Computed values

Compound, Space group, Case, Method, Result
Li2BaSrBi2, "C2/m, #12", -, r2SCAN, bulk modulus 30 GPa
Hg3SeTe2, "Imm2, #44", "point defect Zn_Hg (next to 2 Se and 2 Te), 1 in 15", r2SCAN, substitution energy -0.79 eV
PdNi2Ge2Si, "P4mm, #99", "neutral point defect Vac_Pd, 24-atom cell, from the pure elements", PET-OMat-S (machine-learned potential), formation energy 1.33 eV
GeSi6C(11-20), "R3m, #160", 9.2 Å film, BLYP, work function 4.46 eV